First-principles data

WCl6 on amorphous HfO2 with 6.7 OH/nm², coverage 0.84 per nm², reacted: split into WCl5 (on Hf and O) and Cl (on Hf), 1 W-Cl bond opened
functional: ωB97M-V//r²SCAN+rVV10
remark: not checked against measurements; one small patch, and a learned potential made the glass; other products may be lower
energy change on reactive adsorption of the gas-phase molecule (negative if exothermic): -3.18 eV

Si2Cl6(ads) on clean W(110), coverage 0.88 per nm², reacted: split into SiCl (on W), SiCl2 (on W) and 3 × Cl (on W), 1 Si-Si and 3 Si-Cl bonds opened
functional: r²SCAN+rVV10
remark: this method missed its lab check; other products may be lower
energy change on reactive adsorption of the gas-phase molecule (negative if exothermic): -8.04 eV